Calculated properties

[MACE-MPA-0 (machine-learned potential)] La2ScRh4Ge3 [#21], Zn-on-Ge substitution (Zn_Ge) (5-fold site), substitution level 1/9: substitution energy = 1.2 eV